HgCs2SBr6 (I4/mmm) by r²SCAN+rVV10 => m* of holes parallel to the (001) plane 2.3 m0, hole eff. mass (c direction) 0.59 m0
monoclinic Bi<sub>2</sub>CoTiO<sub>6</sub> (Pm) by r²SCAN+U => effective mass of holes at an angle of 8° to [101] 3.1 m0, b-axis hole effective mass 6.2 m0, effective mass of holes at an angle of 15° to [10−1] 15 m0
Ag3PO4 (C2/c) by r2SCAN => effective hole mass along a direction tilted 21° from the normal to the a–b plane 1.2 m0, b-axis hole effective mass 2.1 m0, effective mass of holes at 21° to the a-axis 2.3 m0
monoclinic C<sub>34</sub>H<sub>20</sub> (C2) by r²SCAN+rVV10 => m<sub>h</sub> at 3° to [001] 2.2 m0, hole mass 3° off the bc-plane normal 2.9 m0, b-axis hole effective mass 26 m0